crystal & space group & method & remark & net moment [μB per atom] & experiment \\
\hline
ZnBe$_3$Se$_4$ & I-42m, tetragonal & r²SCAN+rVV10 & - & 0.00 & - \\
Cd7ZnNHTe8 & P1 & r²SCAN+rVV10 & - & 0.00 & - \\
V3CP & Cmcm & DFT (r2SCAN) & - & 0.00 & - \\
W2AlSi3 & P3112 & r²SCAN+rVV10 & - & 0.00 & - \\
NiTiTe2 & Cmce & r²SCAN+rVV10 & - & 0.00 & - \\
Sc$_4$GaS$_6$ & Cmcm, orthorhombic & r²SCAN+rVV10 & - & 0.00 & - \\
LiCu$_7$P$_8$N$_{16}$ & I-4, tetragonal & B3LYP & - & 0.00 & - \\
ordered Ba$_{0.875}$Sr$_{0.125}$As$_2$S$_4$ & P1, triclinic & HSEsol & - & 0.00 & - \\
BaMg$_6$O(AsO$_4$)$_4$ & R-3m, rhombohedral & DFT (r2SCAN) & - & 0.00 & - \\
ordered In$_{0.5}$Al$_{0.5}$N & Pmc2$_1$, orthorhombic & r²SCAN+rVV10 & - & 0.00 & - \\
NaLi3Nb8O22 & P1 & r²SCANh & - & 0.00 & - \\
TiGeO4 & F-43m & DFT (r2SCAN) & - & 0.00 & - \\
ordered Sn$_{0.0625}$Si$_{0.9375}$F$_4$ & P-43m, cubic & rev-vdW-DF2 & - & 0.00 & - \\
LaZr4S8 & R-3m & DFT (r2SCAN) & - & 0.00 & - \\
HoFeSi$_3$ & Cmmm, orthorhombic & DFT (r2SCAN) & 4f moments left out & 0.00 & - \\
LaMn$_2$Si$_2$ & I4/mmm, tetragonal & DFT-PBEsol & the magnetic order is undecided & 0.00 & saturation moment per atom = 0.616 μB (ThCr2Si2 type, powder, 4.2 K, at 20 kOe, Faraday method) \\